Computed values

Compound & Case & Functional & Remark & +2/+1 CTL relative to the Si$_{0.25}$Ge$_{0.75}$ VBM [eV] & +2/0 CTL relative to the Si$_{0.25}$Ge$_{0.75}$ VBM [eV] & +1/0 CTL relative to the Si$_{0.25}$Ge$_{0.75}$ VBM [eV] \\
\hline
O vacancy with added 2 H near the interface of SiO2 on relaxed Si0.25Ge0.75(001) & 0.0 Å into the amorphous SiO2 from interface 1 & hybrid DFT (HSE06) & one site in one model; one charge is only metastable; the passivant doesn't stay bonded at the defect; this method missed its lab check & -0.04 & -1.54 & -3.05 \\